According to HSE06 ΔSCF on r2SCAN+rVV10 geometries, an N atom (bonded to 2 C and Al; accepting an H bond from O) of intact adsorbed Al(NMe2)3 on amorphous HfO2 surface with OH at an areal density of 6.7 nm⁻² (adsorbed at an areal density of 0.84/nm²) (remark: its lab check passed, but had no case like this; one small patch, and a learned potential made the glass; at best metastable, as a reacted form is lower) has a N 1s core ionization energy (relative to the vacuum level of the surface with no adsorbate, calibrated using one experimental peak) of 402.92 eV.